Simulation summary

At the band alignment in G0W0 (on r2SCAN's bands) level, the (010) surface of TlSbO2 in C2/c shows an ionisation energy by G0W0 of 5.54 eV and an electron affinity by G0W0 of 3.16 eV. At the r2SCAN+rVV10 level, the (121) La$_{4}$In surface in I4/m shows a work function of 3.29 eV.